Computed values

Q: What does HSE06 give for CoCu2SiSe4 [I-42m, no. 121] (remark: not the ground state)?
A: The calculated energy gap is 1.56 eV.

Q: What does r2SCAN give for InN [F-43m, no. 216] (+2% uniaxial strain along [110], other dimensions held)?
A: The energy relative to the unstrained structure is 4.144 meV/atom and the applied uniaxial stress (σ > 0 for tension) is 4.496 GPa.

Task: estimate the r2SCAN result for ordered Si0.5Sn0.5 [Fmmm, no. 69].
Answer: distance from Si to its farthest first-shell neighbor 2.624 angstrom

Q: What does r2SCAN give for ScGaAl2O6 [R3m, no. 160]?
A: The hole conductivity effective mass (directional harmonic mean) is 0.961 mₑ.

Q: What does BEEF-vdW give for VMo [Pm-3m, no. 221]?
A: The density of states within about 0.2 eV of the Fermi energy is 0.715 states/eV per atom, the mean carrier speed at the Fermi energy is 6.440 10⁵ m/s, the modulus of rigidity (Hill average) is 71.19 GPa, the Hill Young's modulus E_H is 192.9 GPa, the elastic stiffness c11 is 372.2 GPa and the elastic stiffness c12 is 146.5 GPa.

Q: What does r2SCAN give for Ti3Ru4Ta [Pmmm, no. 47]?
A: The theoretical density is 10.26 g cm⁻³, the average nearest-neighbor distance is 2.656 angstrom, the unit-cell edge length a is 3.088 angstrom, the unit-cell parameter b is 4.375 angstrom, the c is 8.732 angstrom and the average distance from the Ta site to its 8 nearest neighbors is 2.683 angstrom.

Task: estimate the r2SCAN result for In2Al2AsSb3 [P-4m2, no. 115] (on the lattice of In2Al2PSb3) (remark: without LO-TO splitting).
Answer: ω_max(Γ) 340 1/cm

Q: What does HISS give for BaCu2InS4 [I222, no. 23]?
A: The average volume per atom is 22.2 Å³ per atom.

Q: What does WC give for MgCdSeTe [R3m, no. 160] (at 4 GPa)?
A: The average volume per atom is 27.8 Å³ per atom.

Q: What does r2SCAN+rVV10 give for MoNb2S6 [R-3, no. 148]?
A: The average volume per atom is 18.9 Å³ per atom.

Q: What does r2SCAN give for NaCd2InSeS3 [Cm, no. 8]?
A: The theoretical density is 4.158 g cm⁻³, the average nearest-neighbor distance is 2.536 angstrom, the unit-cell edge length a is 8.631 angstrom, the unit-cell parameter b is 8.721 angstrom, the c is 7.113 angstrom and the β angle of the conventional unit cell is 126.7 deg.

Q: What does HSE12s give for Mn3HgTe4 [P1, no. 1]?
A: The average electron effective mass is 0.20 mₑ.

Task: estimate the PBEsol result for HgCu3S3Te [R3m, no. 160].
Answer: average volume per atom 19.9 Å³ per atom

Task: estimate the PBEsol result for TiHgSe2 [R3m, no. 160] (remark: without LO-TO splitting).
Answer: ω_max(Γ) 309 1/cm

Task: estimate the MS2 result for MgBeCu2F8 [P-1, no. 2].
Answer: maximum spin magnetic moment on a single atom 0.810 Bohr magnetons

Task: estimate the LDA result for Ru3Ga [Fm-3m] (on the lattice of Fe3Ga).
Answer: density of states within about 0.2 eV of the Fermi energy 0.993 states/eV per atom and mean carrier speed at the Fermi energy 2.453 10⁵ m/s

Task: estimate the SCAN result for TiSn3SSe7 [P3m1, no. 156].
Answer: hole conductivity effective mass (directional harmonic mean) 0.203 mₑ

Q: What does SCAN+rVV10 give for CsRbLiSb [P21/m]?
A: The average volume per atom is 40.4 Å³ per atom.

Q: What does AK13 give for Cd5S2SeTe2 [R3m, no. 160]?
A: The average electron effective mass is 0.22 mₑ.

Q: What does MACE-MPA-0 (machine-learned potential) give for Ti3Mg5 [Pmmm, no. 47]?
A: The lowest optical phonon frequency at Γ (imaginary shown as negative) is 129.9 1/cm.

Q: What does rVV10 give for Zr2SSe2Te [P3m1, no. 156]?
A: The average volume per atom is 26.5 Å³ per atom.

Task: estimate the MS2 result for SrMg2PtGa [I4mm].
Answer: density of states within about 0.2 eV of the Fermi energy 0.519 states/eV per atom

Q: What does PBEsol give for Y2SeS2 [C2/m]?
A: The static k value is 16.7.

Q: What does PBEsol give for MgZn3S3Se [Cm, no. 8]?
A: The calculated energy gap is 1.96 eV.